Computed values

Tl$_{2}$SrSe$_{2}$ [R-3m, rhombohedral] / r²SCAN+rVV10 / interlayer slip barrier per unit area 5.73 meV Å⁻² / sliding barrier ΔE$_{slide}$ (larger value if there are two inequivalent gaps) 5.73 meV Å⁻²
alpha-zirconium nitride iodide [Pmmn, orthorhombic] / r²SCAN+D4 / interlayer slip barrier per unit area 3.04 meV Å⁻²
GeAsSe [C2/m, monoclinic] / r²SCAN+rVV10 / interlayer slip barrier per unit area 3.89 meV Å⁻² / sliding barrier ΔE$_{slide}$ (larger value if there are two inequivalent gaps) 3.89 meV Å⁻²
tetragonal bismuthyl bromide / r²SCAN+rVV10 / interlayer slip barrier per unit area 8.22 meV Å⁻² / sliding barrier ΔE$_{slide}$ (larger value if there are two inequivalent gaps) 8.22 meV Å⁻²
SnPo [P-3m1, trigonal] / r²SCAN+rVV10 / interlayer slip barrier per unit area 2.03 meV Å⁻²